First-principles data

Within r²SCAN-D4//ωB97X-D3(BJ), dissociative electron attachment to gas-phase NiOI yielding I⁻ and NiO (remark: not checked against measurements) is found to have a thermodynamic threshold energy at 0 K of -0.44 eV.
Within rev-vdW-DF2, the reaction SiH4* + Cl* → SiH3* + HCl* on Ni/Si-terminated NiSi(010) (axes b < a < c) (remark: not checked against measurements; a pose with a barely broken bond is lower) is found to have a reaction energy relative to isolated adsorbed species, without coadsorbate interactions of 1.03 eV.
Within r²SCAN+rVV10, Be-alloyed rock-salt MgO containing 3 Be in place of Mg per 16 formula units (lowest in energy of the arrangements tried, relaxed to σij = 0, Cm space group) (remark: not checked against measurements) is found to have a calculated E_gap of 5.39 eV.
An In atom (bonded to 6 O; 3.68 Å from the defect) at interstitial H (charge -1; as a hydroxyl; nearest metals Zn at 2.4 Å, In at 2.6 Å, In at 2.6 Å, In at 3.0 Å and In at 3.0 Å) in amorphous oxide with a metal composition of In:Ga:Zn = 4:2:3 was studied in LAK on r²SCAN geometries (remark: such values missed their lab check, which had only other elements; a learned potential made the glass; it may ionize in a larger cell; metals trap two of the electrons, and in HSE06 such forms are almost never as stable as charge +1; includes a lasting rearrangement of the glass; the sign means little, as η is near 1), where its quadrupole coupling constant C_Q of ¹¹⁵In equals -221 MHz.
Within transition-state theory on r²SCAN+rVV10, bis(ethylcyclopentadienyl)ruthenium adsorbed on a full inhibitor layer of pyridine (bound by pyridine → C5H4N* + ½ H2; 4.6 per nm²), less one molecule per cell, on bare Mo(110) slab (slab cell with a surface area of 1.54 nm²) (remark: not checked against measurements; with estimated vibrations) is found to have an Arrhenius activation energy of molecular desorption at 250 °C of 0.75 eV, a base-10 logarithm of the Arrhenius A factor for non-dissociative desorption in s⁻¹ at 250 °C of 18.2, a base-10 logarithm of the rate constant for desorption of the intact molecule in s⁻¹ at 150 °C of 9.3, a base-10 logarithm of the rate constant for desorption of the intact molecule in s⁻¹ at 250 °C of 11.1 and a base-10 logarithm of the rate constant for desorption of the intact molecule in s⁻¹ at 350 °C of 12.2.
Within ωB97X-D3(BJ), the pre-reactive complex in the gas-phase reaction of Al(CH3)3 with Si(OH)(OSiH3)3 to give Al(CH3)2(OH) and Si(CH3)(OSiH3)3 (singlet; second reactant: a molecular model of a lone silanol; surface modeled: silica) is found to have a relative entropy at 298 K and 1 bar (vs. separated reactants) of -196.2 J/(mol K) and a net charge of the first reactant fragment from Hirshfeld population analysis of -0.24 e.
Within TASK on r²SCAN geometries, the shifted antiphase boundary on (110) in AlN [F-43m] (after sliding sideways from the ideal structure, repeated every 30 Å) (remark: not checked against measurements; a shift away from the gap comes only from the repetition) is found to have a calculated BGN of 0.133 eV, a valence band maximum relative to that of the perfect crystal of 0.211 eV and a CBM shift relative to the perfect crystal of 0.077 eV.
Within r²SCAN+rVV10, a parallel bilayer of GaS on H-MoTe2 in AbA CaaC stacking (stacking written from the bottom layer up, anion sites capitalized, lattice mismatch fully accommodated by strain) (remark: not checked against measurements) is found to have an energy relative to AbA BccB stacking of 9.85 meV per unit cell, an interlayer gap Δz between the interfacial atomic planes of 3.446 Å, an electrostatic potential difference (vacuum above minus vacuum below) of 58.3 mV, an ω_shear (rigid layers) of 13.2 cm⁻¹, a rigid-layer compressional mode frequency of 26.3 cm⁻¹ and a net electron gain of the top layer from the bottom layer of -1.10 ×10¹² cm⁻².
Within harmonic transition-state theory on rev-vdW-DF2, the reaction Al(CH3)3Cl* → Al(CH3)3* + Cl* on Co(0001) (remark: this method missed its lab check on barriers; a bond is so stretched that an adsorbate may be little more than its pieces; only an estimate, as no saddle converged; a reactant or product has no intact minimum) is found to have a log10(kf/s⁻¹) at 200 °C of 9.6, a log10(kf/s⁻¹) at 300 °C of 10.1 and a log10(kf/s⁻¹) at 400 °C of 10.4.
Within r²SCAN+rVV10//rev-vdW-DF2, an adlayer of CH on Al/Ir-terminated IrAl(110) (1.02 nm² cell) (remark: not checked against measurements; the surface itself rearranges) is found to have an average formation energy per adsorbed species at 7.8 per square nanometre, relative to CH4 and H2 in the gas phase of 1.84 eV, an average formation energy per adsorbed species at 9.8 per square nanometre, relative to CH4 and H2 in the gas phase of 1.99 eV and an average formation energy per adsorbed species at 10.8 per square nanometre, relative to CH4 and H2 in the gas phase of 2.07 eV.
Within r²SCAN+rVV10, monoclinic P21/c Hf0.5Zr0.5O2 with 6.25% cation-site Er doping and 1.56% of O sites vacant for charge compensation (epitaxial constraint: polar phase (001), biaxial strain 0%, orientation of lowest energy for this phase, 1 SQS, Hf15Zr15Er2O63) is found to have an Er effective coordination number of 6.8, a mean bond distance of Er to its bonded neighbours of 2.256 Å, a Hf effective coordination number of 6.6, a mean bond distance of Hf to its bonded neighbours of 2.121 Å, a Zr effective coordination number of 6.6 and a mean bond distance of Zr to its bonded neighbours of 2.135 Å.
Au on Ga's site in beta-Ga2O3 [C2/m] (charge +2, on the Ga site with 6 O at 1.94 to 2.07 Å, atom: O with 2 Ga at 1.89 to 2.01 Å and 1 Au at 2.00 Å, 2.0 Å from the defect) was studied in r²SCAN ΔSCF (remark: such values missed their lab check), where its initial-state contribution to the O 1s core-level shift relative to the same site in the perfect crystal equals 2.07 eV.